Simulation summary

Sc5Ge4 (Pnma, No. 62), at 300 K by r²SCAN (remark: metallic, and in good metals electrons carry most of the heat; the lattice part leaves out scattering by electrons, so may be too high) → electronic thermal conductivity at 300 K from the Wiedemann–Franz law (PBEsol) 4.6 W/mK, phonon thermal conductivity (κph) 2.5 W/mK, phonon thermal conductivity of the isotopically pure crystal 2.6 W/mK, lattice contribution to the thermal conductivity with 100 nm grains 2.0 W/mK, phonon thermal diffusivity 1.3 mm²/s, volumetric heat capacity at constant volume 1.96 MJ/(m³ K), heat-capacity-weighted relative anharmonic linewidth (% of phonon frequency) 0.97